Computed values

InAsS4 in I-4, No. 82, vacant S site
functional: DD-RSH-CAM
(2−/1−) level relative to the valence band maximum: 3.02 eV
(2−/1−) level's depth below the conduction band minimum: 0.55 eV